Computed values

B₇P₂As₃Sb₂ in R3m, No. 160 (+1.2% biaxial strain in the (11-20) plane) was studied in r²SCAN, where its ΔE vs. the undeformed cell equals 4.360 meV/atom and its average in-plane normal stress (+ tensile, − compressive) equals 3.972 GPa.
Within r2SCAN-L, ordered Si₀.₅Ge₀.₅O₂ in Cc, No. 9 (+1.6% biaxial strain in the (001) plane, other dimensions held) is found to have a ΔE vs. the undeformed cell of 0.936 meV/atom and an average in-plane normal stress (+ tensile, − compressive) of 1.471 GPa.